Re_5 on single-layer WSe₂, no reaction with the surface by GGA-PBEsol (remark: the same calculation in r2SCAN+rVV10 missed its lab check) -> energy of the heaped or upright form less the flat-lying form -2.16 eV
InGaZnO₄ (amorphous, low density, 4.75 g/cm³), O atom (bonded to 1 Ga and 3 Zn at 1.86 to 2.05 Å), non-defective cell, melt-quench realization 5 by r2SCAN with semicore states (remark: such values missed their lab check; a learned potential made the glass) -> ¹⁷O QCC (C_Q) -2.79 MHz